{"formula": "RuPtNi₂Ge₂", "sg": "P4mm", "xc": "LDA", "net spin moment [μ_B/atom]": 0.00}
{"formula": "Nb₃Mo₄", "sg": "R3m", "xc": "MS2", "average volume per atom [A^3/atom]": 16.5}
{"formula": "Ag₂SnCdCl₆", "sg": "R3", "xc": "GW (G0W0@r²SCAN)", "calculated band gap [eV]": 4.28}
{"formula": "RbLiTa2O6", "sg": "Pmm2", "xc": "PBEsol", "average volume per atom [A^3/atom]": 12.8}